- aqueous cleavage of the Si-O bond of SiH(OSiH3)2-OSiH3 (a cluster model of hydrogen silsesquioxane) by acid hydrolysis with H3O⁺, 3 additional explicit water molecules, 1 M etchant, associative mechanism: PBE0-D3(BJ)/SMD//B3LYP-D4 (remark: this method missed its lab check; probably too high, as the hydronium must stay beside the bond) Gibbs energy of the reactant complex relative to the separated reactants (25 °C) 44.4 kJ/mol, Gibbs energy of the first transition state relative to the separated reactants (Si-O forms and H transfer, 25 °C) 89.0 kJ/mol, Gibbs energy of the first intermediate relative to the separated reactants (adduct, 25 °C) 79.7 kJ/mol, Gibbs energy of the second intermediate relative to the separated reactants (adduct, 25 °C) 81.3 kJ/mol, Gibbs energy of the second transition state relative to the separated reactants (Si-O breaks and H transfer, 25 °C) 87.9 kJ/mol, Gibbs energy of the product complex relative to the separated reactants (25 °C) 52.0 kJ/mol
- a-InGaZnO (In:Ga:Zn = 1:3:6), Zn atom (bonded to 4 O; to 3 O without the defect; 3.98 Å from the defect) at an O vacancy (charge 0; the missing O was bonded to 1 Ga and 3 Zn; nearest metals Zn at 1.4 Å, Zn at 1.6 Å, Zn at 2.0 Å, Ga at 2.5 Å and Zn at 2.9 Å): HSE06 on r²SCAN geometries (remark: such values missed their lab check; a learned potential made the glass) quadrupole coupling C_Q of ⁶⁷Zn 41.3 MHz